Calculated properties

crystal, space group, system, theory, remark, result
wurtzite-type AlN with strontium substituted on 12.5% and germanium on 12.5% of the cation sites, -, "stress-free, one quasi-random Al36Sr6Ge6N48 cell", HSE06, not checked against measurements, a lattice parameter 3.212 angstrom; c-axis lattice parameter 5.147 angstrom
LuNiSn4, Cmmm, axes a < c < b, r2SCAN, -, unit-cell parameter a 4.367 angstrom; b-axis length 28.240 angstrom; c-axis lattice parameter 4.399 angstrom